{"formula": "Tl3Ge3S2", "sg": "P-3m1", "xc": "r2SCAN+rVV10", "volume [Å³ per atom]": 27.1}
{"formula": "SiSF8", "sg": "R3m", "xc": "HSE06", "calculated least direct gap [eV]": 7.13}
{"formula": "LaBiO3", "sg": "R3c", "xc": "HSE06", "net moment [μB per atom]": 0.00}
{"formula": "galena (lead monosulfide)", "sg": "Fm-3m", "xc": "optB86b-vdW", "density [g/cm³]": 7.52, "energy above competing phases [meV/atom]": -282, "lab value": "density = 7.61 g/cm³ (cubic)"}
{"formula": "BaSr2BiF4", "sg": "P4mm", "xc": "r2SCAN", "net moment [μB per atom]": 0.00}
{"formula": "Pt5InAs", "sg": "P4/mmm", "xc": "r2SCAN", "phonon-limited resistivity at 300 K along the best direction [μΩ cm]": 11.67, "ratio of the highest to the lowest resistivity by direction": 1.56, "phonon-limited resistivity at 77 K by Ziman's formula in r2SCAN [μΩ cm]": 3.08, "rise of the phonon-limited resistivity with temperature at 300 K in r2SCAN [% per K]": 0.347, "Drude lifetime of the electrons at 300 K in r2SCAN [fs]": 35.4, "plasma energy in r2SCAN [eV]": 3.00}
{"formula": "Rb2BaSnTe4", "sg": "P212121", "case": "temperature: 300", "xc": "Boltzmann equation in PET-MAD, on a structure that the potential relaxed and DFT didn't", "mean width of the phonons, as a share of their frequency, at 300 K by the Boltzmann equation in a learned potential [%]": 10.79}
{"formula": "Nb6Si5", "sg": "Ibam", "xc": "r2SCAN", "energy of formation [eV per atom]": -0.63}
{"formula": "Pt2Se3", "sg": "R-3m", "xc": "rev-vdW-DF2", "net moment [μB per atom]": 0.00}
{"formula": "NdScTe2", "sg": "R-3m", "xc": "r2SCAN", "width of the hyperbolic range of photon energy [eV]": 0.00, "chroma C*": 28, "lightness L*": 48, "redness a*": 28, "yellowness b*": -3, "least plasma energy over polarisations [eV]": 4.66}
{"formula": "Sc2Al4C5", "sg": "R-3m", "xc": "r2SCAN", "shear modulus [GPa]": 84, "Young's modulus [GPa]": 217}
{"formula": "magnesium orthotellurate", "sg": "R-3", "case": "no spin", "xc": "r2SCAN", "density [g/cm³]": 4.47, "cohesive energy [eV/atom]": 4.78, "lab value": "Mg3TeO6 (R-3): density = 4.45 g/cm³ (single crystal, X-ray density, X-ray diffraction)"}
{"formula": "Sr2Al3O6", "sg": "I-43m", "case": "gap: G0W0", "xc": "the Bethe-Salpeter equation (on r2SCAN's bands)", "binding energy of the lowest singlet exciton by the Bethe-Salpeter equation [eV]": 0.282, "separation of the first bright exciton from the lowest singlet [meV]": 0.000, "separation of the lowest singlet from the first that isn't dark [meV]": 0.000, "total oscillator strength of the first bright exciton [per nm³]": 2.88, "best-polarised oscillator strength of the first bright exciton [per nm³]": 2.9, "height of the lowest singlet exciton above the lowest triplet [meV]": 645.2}
{"formula": "Eu2Cu9In8", "sg": "R-3m", "xc": "r2SCAN, quasi-harmonic to first order", "mean linear thermal expansion at 300 K by r2SCAN [10⁻⁶/K]": 20.2, "mean Grüneisen parameter at 300 K by r2SCAN": 2.25, "thermal pressure coefficient at 300 K by r2SCAN [MPa/K]": 5.06}
{"formula": "Au2Be", "sg": "I4/mmm", "xc": "r2SCAN", "density [g/cm³]": 15.55, "cohesive energy [eV/atom]": 3.67, "states at Fermi level [per eV per atom]": 0.235}
{"formula": "Mg3Ta3Pd4", "sg": "P4/mmm", "xc": "PBEsol", "density [g/cm³]": 10.70, "energy above competing phases [meV/atom]": 25, "states at Fermi level [per eV per atom]": 0.49}
{"formula": "ordered In0.4Al0.6As", "sg": "C2", "xc": "r2SCANh", "calculated band gap [eV]": 2.05}
{"formula": "Sr2Rh", "sg": "I4/mcm", "case": "(100) surface", "xc": "r2SCAN", "surface energy [J/m²]": 0.34}
{"formula": "CuSiP2", "sg": "I-42d", "xc": "r2SCAN", "volume [Å³ per atom]": 17.7}
{"formula": "K2Ba5Sb3As", "sg": "Cmcm", "xc": "HSE06", "calculated band gap [eV]": 1.04}
{"formula": "alpha-plumbic oxide", "xc": "HSE06", "calculated least direct gap [eV]": 0.29, "density [g/cm³]": 9.81, "energy above competing phases [meV/atom]": 14, "lab value": "density = 9.8 g/cm³ (α, columbite, X-ray density)"}
{"formula": "Ac4Cd3In5", "sg": "P3m1", "case": "spin-orbit: if heavy", "xc": "the bands' velocities (r2SCAN, with PBEsol's spin-orbit correction)", "plasma energy in r2SCAN, with any correction for spin-orbit coupling [eV]": 2.64}
{"formula": "CuMgAuGeTe4", "sg": "I-4", "xc": "HSE06+D3", "calculated least direct gap [eV]": 0.90, "density [g/cm³]": 6.38, "energy above competing phases [meV/atom]": 67}
{"formula": "GaRhMo3O8", "sg": "Cc", "xc": "r2SCAN+U", "density [g/cm³]": 6.48, "energy above competing phases [meV/atom]": 178}
{"formula": "PtNbO2", "sg": "P-6m2", "xc": "r2SCAN", "volume [Å³ per atom]": 12.0}
{"formula": "lutetium orthotantalate", "sg": "P2/c", "xc": "HSE06", "energy of formation [eV per atom]": -3.35}
{"formula": "BaPt2B2", "sg": "I4/mmm", "case": "(102) surface", "xc": "LDA", "surface energy [J/m²]": 1.05}
{"formula": "ZnBeO2", "sg": "I-42d", "xc": "HSE06", "calculated least direct gap [eV]": 4.62}
{"formula": "SiO(SO3)", "sg": "Pnma", "case": "(001) surface", "xc": "r2SCAN+rVV10", "surface energy [J/m²]": 0.17}
{"formula": "VCr2C2", "sg": "Cmcm", "xc": "r2SCAN", "energy of formation [eV per atom]": -0.17}
{"formula": "Tb2Ir2Ge", "sg": "C2/c", "xc": "r2SCAN", "plasma energy in r2SCAN [eV]": 2.81, "resistivity at 300 K of a square wire 8 nm wide in r2SCAN [μΩ cm]": 108.9, "phonon-limited resistivity at 77 K by Ziman's formula in r2SCAN [μΩ cm]": 23.19, "Drude lifetime of the electrons at 300 K in r2SCAN [fs]": 5.6, "rise of the phonon-limited resistivity with temperature at 300 K in r2SCAN [% per K]": 0.344, "ratio of the highest to the lowest resistivity by direction": 2.12}
{"formula": "Sc3Os3Ge2B", "sg": "P-6", "case": "(21-31) surface", "xc": "r2SCAN", "surface energy [J/m²]": 2.05}